Calculated properties

Q: What does r²SCAN give for the Mg2PdSn2(001) surface [I41/amd] (14.7 Å thick)?
A: The density of states N(E) averaged over approximately EF ± 0.2 eV is 0.377 states/eV per atom.

Task: estimate the r²SCAN result for Zr2Ge [I4/mcm].
Answer: density of states N(E) averaged over approximately EF ± 0.2 eV 0.454 states/eV per atom

Q: What does HSE06 give for Ba3Sr [Cmcm]?
A: The density of states N(E) averaged over approximately EF ± 0.2 eV is 1.073 states/eV per atom.

Task: estimate the r²SCAN result for the AsSb2Sn3(100) surface [I4/mmm] (8.5 Å thick).
Answer: density of states N(E) averaged over approximately EF ± 0.2 eV 0.470 states/eV per atom

Task: estimate the r²SCAN+rVV10 result for the Co5Mn6Ni(001) surface [Immm] (12.0 Å thick).
Answer: density of states N(E) averaged over approximately EF ± 0.2 eV 0.721 states/eV per atom, degree of spin polarisation around EF 53.00 % and largest atomic spin magnetic moment 3.719 Bohr magnetons

Q: What does HISS+SOC give for the (101) surface of CoSn4 [P4/nbm] (8.3 Å film)?
A: The density of states N(E) averaged over approximately EF ± 0.2 eV is 0.352 states/eV per atom.

Q: What does WC give for the AgCa2In(110) surface [Pmma] (9.1 Å thick)?
A: The density of states N(E) averaged over approximately EF ± 0.2 eV is 0.737 states/eV per atom.

Q: What does r²SCAN give for Co4IrRu [Amm2]?
A: The density of states N(E) averaged over approximately EF ± 0.2 eV is 0.949 states/eV per atom, the degree of spin polarisation around EF is -20.27 % and the largest atomic spin magnetic moment is 1.847 Bohr magnetons.

Q: What does BEEF-vdW give for the Co3Ni4V(100) surface [I4/mmm] (8.6 Å thick) (remark: doubtful)?
A: The density of states N(E) averaged over approximately EF ± 0.2 eV is 1.240 states/eV per atom, the degree of spin polarisation around EF is -54.51 % and the largest atomic spin magnetic moment is 1.898 Bohr magnetons.

Q: What does r²SCAN+rVV10 give for a sheet of Ti2Te2P [R-3m] (3 layers)?
A: The density of states N(E) averaged over approximately EF ± 0.2 eV is 0.394 states/eV per atom.

Task: estimate the PBEsol result for the (110) surface of B2 ScPt [Pm-3m] (6.9 Å film).
Answer: density of states N(E) averaged over approximately EF ± 0.2 eV 0.670 states/eV per atom

Task: estimate the r²SCAN+SOC result for the Ag2Cu3(10-11) surface [R-3m] (9.4 Å thick).
Answer: density of states N(E) averaged over approximately EF ± 0.2 eV 0.270 states/eV per atom

Q: What does OFR2 give for the Ag4Al3(110) surface [C2/m] (8.3 Å thick) (remark: doubtful)?
A: The density of states N(E) averaged over approximately EF ± 0.2 eV is 0.285 states/eV per atom.

Q: What does PBEsol give for the Ni2P3V4(010) surface [Amm2] (20.9 Å thick)?
A: The density of states N(E) averaged over approximately EF ± 0.2 eV is 0.838 states/eV per atom.

Q: What does HSE12s give for the Ni6SnTe2(100) surface [I4mm] (5.6 Å thick)?
A: The density of states N(E) averaged over approximately EF ± 0.2 eV is 0.405 states/eV per atom.

Q: What does r²SCAN+rVV10 give for the CV3(110) surface [Cmcm] (8.4 Å thick)?
A: The density of states N(E) averaged over approximately EF ± 0.2 eV is 0.651 states/eV per atom.

Q: What does r²SCAN+SOC give for the (110) surface of LaYAuZn [P4mm] (7.7 Å film) (remark: doubtful)?
A: The density of states N(E) averaged over approximately EF ± 0.2 eV is 0.800 states/eV per atom.

Q: What does r²SCAN give for the (100) surface of FeNi5Ga2 [I4/mmm] (7.3 Å film)?
A: The density of states N(E) averaged over approximately EF ± 0.2 eV is 0.677 states/eV per atom, the degree of spin polarisation around EF is -48.88 % and the largest atomic spin magnetic moment is 3.329 Bohr magnetons.

Q: What does SG4 give for a (10-10) film of Y3RhGa3Sn2 (about 12 Å thick (on the ordered crystal's own axes), with Pb for the outermost Sn)?
A: The density of states N(E) averaged over approximately EF ± 0.2 eV is 0.550 states/eV per atom.

Q: What does HSEsol give for the (110) surface of NbV4W5 [P4/mmm] (8.7 Å film)?
A: The density of states N(E) averaged over approximately EF ± 0.2 eV is 0.610 states/eV per atom.

Q: What does HISS give for the AlGa2Zr(100) surface [I-4m2] (5.8 Å thick)?
A: The density of states N(E) averaged over approximately EF ± 0.2 eV is 0.571 states/eV per atom.

Q: What does r²SCAN+SOC give for a (100) slab of neptunium (Np) [P4/nmm] (9.1 Å thick)?
A: The density of states N(E) averaged over approximately EF ± 0.2 eV is 2.706 states/eV per atom.

Task: estimate the r²SCAN result for the (010) surface of ZrInSb2 [Amm2] (5.9 Å film) (remark: doubtful).
Answer: density of states N(E) averaged over approximately EF ± 0.2 eV 0.554 states/eV per atom

Q: What does r²SCAN give for Sc3NiAl3Si2 [P-62m]?
A: The density of states N(E) averaged over approximately EF ± 0.2 eV is 0.407 states/eV per atom.

Task: estimate the LDA result for the GeSY(100) surface [I4/mmm] (7.5 Å thick).
Answer: density of states N(E) averaged over approximately EF ± 0.2 eV 0.473 states/eV per atom

Task: estimate the r²SCAN+D3(BJ) result for Pd4Au3Sn2 [C2/m].
Answer: density of states N(E) averaged over approximately EF ± 0.2 eV 0.295 states/eV per atom

Q: What does HSE06 give for La3Pd2Sn4 [C2/m]?
A: The density of states N(E) averaged over approximately EF ± 0.2 eV is 0.395 states/eV per atom.

Q: What does PBEsol give for the Au2Sn3(0001) surface [P63/mmc] (13.1 Å thick) (remark: doubtful)?
A: The density of states N(E) averaged over approximately EF ± 0.2 eV is 0.542 states/eV per atom.

Q: What does PBEsol give for the AuCa2Mg(110) surface [P4/mmm] (7.6 Å thick) (remark: doubtful)?
A: The density of states N(E) averaged over approximately EF ± 0.2 eV is 0.900 states/eV per atom.

Q: What does r²SCAN+SOC give for the (10-10) surface of HfMo2N3 [P6322] (4.3 Å film)?
A: The density of states N(E) averaged over approximately EF ± 0.2 eV is 0.582 states/eV per atom.

Task: estimate the MGGAC result for the Cu4Pt3(100) surface [C2/m] (10.4 Å thick).
Answer: density of states N(E) averaged over approximately EF ± 0.2 eV 0.481 states/eV per atom

Task: estimate the r²SCAN result for the (100) surface of Sc2ZrIn [I-4m2] (4.3 Å film).
Answer: density of states N(E) averaged over approximately EF ± 0.2 eV 1.468 states/eV per atom